harmonic transition-state theory on optB88-vdW//rev-vdW-DF2 predicts that the reaction Ru(tmm)* → Ru* + tmm* on Ru(10-11) (tmm: trimethylenemethane) (remark: the same calculation in rev-vdW-DF2 missed its lab check on barriers; an earlier saddle may be higher) has a log10 of the forward rate constant in s⁻¹ (200 °C) of 10.2, a log10 of the forward rate constant in s⁻¹ (300 °C) of 10.7, a log10 of the forward rate constant in s⁻¹ (400 °C) of 11.0 and a log10 of the backward rate constant in s⁻¹ (300 °C, per site at unit coverages) of 9.6.